[PET-OMat-S (machine-learned potential)] In3Al2N4As (#160): elastic stiffness coefficient c44 = 38.25 GPa, VRH Poisson's ratio = 0.318, empirical-model Hv = 6.794 GPa, vL (polycrystal) = 5.551 km s⁻¹, polycrystalline transverse sound velocity = 2.867 km s⁻¹, elastic-constant Debye temperature TD = 378.8 K
[WC] LuTiSi (#129), cell parameters taken from LuTiGe: average DOS within approximately ±0.2 eV of the Fermi level = 0.890 states/eV per atom
[DFT (PBEsol)] Ga5N3P2 (#166): elastic stiffness coefficient c33 = 291.0 GPa, elastic stiffness coefficient c44 = 70.08 GPa, VRH Poisson's ratio = 0.335, vL (polycrystal) = 5.872 km s⁻¹, polycrystalline transverse sound velocity = 2.926 km s⁻¹, elastic-constant Debye temperature TD = 426.4 K
[optB88-vdW] ZnBiAsSe (R3m) (remark: doubtful: the gap is so narrow that the bands may be inverted): CBM effective mass = 0.43 mₑ
[HSE06 hybrid DFT] AlTlBi2 (#122): volume = 36.1 A^3/atom
[PET-OMat-S (machine-learned potential)] CaLa2Zn (#123), under biaxial strain of +1.6% in the (100) plane: volume = 34.4 A^3/atom
[PET-MAD-S 1.6 (machine-learned potential)] GeSi5C5Sn (#156), P = 20 GPa (remark: without LO-TO splitting): highest-frequency Γ mode without LO–TO splitting = 1001 cm^-1
[r2SCAN+rVV10] VRuCoSi3 (#160), under biaxial strain of -1% in the (0001) plane: average DOS within approximately ±0.2 eV of the Fermi level = 0.543 states/eV per atom, direction-averaged in-plane stress σip (positive for tension) = -3.398 GPa
[HSE03] Sb4Se4BrCl3 (#156) (remark: doubtful: it includes the strain energy of another functional's geometry): ΔH_mix relative to SbSeCl (P3m1) and SbSeBr (P3m1) = -0.312 meV per atom
[WC] WPd3 (#139), P = 5 GPa: average DOS within approximately ±0.2 eV of the Fermi level = 0.647 states/eV per atom, ⟨vF⟩ = 3.966 10⁵ m/s
[DFT-LDA] Mg5ZnO6 (#164), P = 10 GPa: calculated electronic band gap = 3.95 eV
[PBEsol+SOC] YErC4 (#65), cell parameters taken from LaYC4: net magnetic moment μ = 0.37 Bohr magnetons per atom